Simulation summary

[r2SCAN+rVV10] tetragonal CdZnTe₂(112) [zincblende (110)] on monoclinic ZrS₃(001): ideal work of separation (W_sep) = 0.22 J/m^2, minimum interfacial distance = 3.75 angstrom, dipole-induced potential shift at the interface = 0.03 eV
[r2SCAN+rVV10] Rh(111) on an In₂O₃(011̄2) (corundum type) substrate: interfacial separation = 1.89 angstrom